{"compound": "cesium hexafluorostannate", "space_group": "Fm-3m, #225", "method": "r2SCAN", "unit-cell parameter a [Å]": 9.168, "D_calc [g/cm3]": 4.298, "mean nearest-neighbour distance [Å]": 2.259}
{"compound": "MgZnHfO4", "space_group": "Imma, #74", "method": "r2SCAN", "unit-cell parameter a [Å]": 5.993, "unit cell dimension b [Å]": 6.251, "c lattice constant [Å]": 8.635, "D_calc [g/cm3]": 6.821, "mean nearest-neighbour distance [Å]": 2.026}
{"compound": "NiGeF4", "space_group": "Pmn2_1, #31", "method": "PBEsol", "unit-cell parameter a [Å]": 5.386, "D_calc [g/cm3]": 4.301, "mean nearest-neighbour distance [Å]": 1.966}
{"compound": "Y2Zr2Rh3", "space_group": "R-3m", "system": "+1% biaxial strain in the (0001) plane", "method": "r2SCAN", "unit-cell parameter a [Å]": 4.642, "c lattice constant [Å]": 24.12, "D_calc [g/cm3]": 7.401, "mean nearest-neighbour distance [Å]": 2.824, "minimum first-shell coordination distance d_min of Rh [Å]": 2.753, "first-shell Rh bond distance (max.) [Å]": 3.298}